DFT results

* otherwise H-saturated Si(001)(2×1) containing rebonded SB steps, reaction GeH3SiH3(g) → GeH3* + SiH3* (dissociative adsorption) at two neighbouring rebonded atoms at a step's foot (bare Si and bare Si), lateral cell area of 4.73 nm²: HSE06-D3(BJ)//r2SCAN+rVV10 (remark: not checked against measurements) adsorption energy before reaction (negative if bound) -0.65 eV, reaction energy (from the separated reactants to the product, at the best site found) -2.96 eV
* single-silanol-terminated (101) surface of α-cristobalite SiO₂ with a hydroxyl density of 4.9 nm⁻², etch step (*O)3SiBr + HCl(g) → (*O)2SiBrCl + *OH (HCl breaking the Si-O back bond), 1.63 nm² slab model: HSE06-D3(BJ)//r2SCAN+rVV10 with a ωB97M-V cluster correction (remark: not checked against measurements) adsorption energy before reaction (negative if bound) -0.34 eV, reaction energy (from the separated reactants to the product) 0.96 eV
* H-terminated Ge(111) with one H per top-layer Ge atom, reaction Ge-H* + HfCl4 → Ge-HfCl3* + HCl (ligand exchange on a hydrogen-ended surface), lateral cell area of 1.25 nm²: HSE06-D3(BJ)//r2SCAN+rVV10 (remark: not checked against measurements) adsorption energy before reaction (negative if bound) -0.66 eV, reaction energy (from the separated reactants to the separated products) 0.88 eV, reaction energy (from the separated reactants to the adsorbed products, before desorption) 0.69 eV, desorption energy of the gaseous product 0.19 eV
* H-covered 4H-SiC(0001) with bilayer steps, apart from the reacting sites, reaction SiHCl3(g) → SiCl3* + H* (dissociative adsorption; SiCl3 goes to the C atom and H to the Si atom) at an atom of a step's edge and the lower terrace's nearest (bare C and bare Si), lateral cell area of 2.62 nm²: r2SCAN+rVV10 (remark: not checked against measurements) adsorption energy before reaction (negative if bound) -0.38 eV, reaction energy (from the separated reactants to the product) -2.55 eV
* β-Si₃N₄(0001) with 6.0 surface NH₂ and 6.0 surface NH species per square nanometre, reaction N-H* + Si(nPr)(OMe)3 → N-Si(nPr)(OMe)2* + MeOH (first ligand exchange), lateral cell area of 1.50 nm²: ωB97M-V//r2SCAN+rVV10 with a CCSD(T) cluster correction (remark: not checked against measurements) adsorption energy before reaction (negative if bound) -0.81 eV, reaction energy (from the separated reactants to the separated products) -0.11 eV, reaction energy (from the separated reactants to the adsorbed products, before desorption) -0.57 eV, desorption energy of the gaseous product 0.46 eV
* Si0.5Ge0.5(100), with OH on each dimer's Si and H on its Ge, on alternate sides of the row, reaction O-H* + MoO2Cl2 → O-MoO2Cl* + HCl (first ligand exchange), lateral cell area of 1.22 nm²: HSE06-D3(BJ)//r2SCAN+rVV10 (remark: not checked against measurements; one random arrangement of the alloy) adsorption energy before reaction (negative if bound) -1.00 eV, reaction energy (from the separated reactants to the separated products) -0.61 eV, reaction energy (from the separated reactants to the adsorbed products, before desorption) -1.05 eV, desorption energy of the gaseous product 0.44 eV
* otherwise H-covered Si(001)-2×1, with one Sn atom just under the site, reaction SiHCl3(g) → SiHCl2* + Cl* (dissociative adsorption) at the two atoms of one dimer (bare Si and bare Si), 2.36 nm² cell: HSE06-D3(BJ)//r2SCAN+rVV10 (remark: not checked against measurements) adsorption energy before reaction (negative if bound) -0.55 eV, reaction energy (from the separated reactants to the product) -2.62 eV
* fluorine-passivated wurtzite ZnO(10-10) with 11.9 fluorine atoms per nm², ligand transfer F* + Si(CH3)3(NMe2) → NMe2* + SiF(CH3)3, which hands NMe2 to a top Zn atom (originally bonded to 4 F and 1 O), A = 1.34 nm² per surface cell: r2SCAN+rVV10 (remark: not checked against measurements; the surface is metastable, as it has a lower form) adsorption energy before reaction (negative if bound) -1.62 eV, reaction energy (from the separated reactants to the separated products) -1.03 eV, reaction energy (from the separated reactants to the separated products, in the surface's lowest form found) -1.17 eV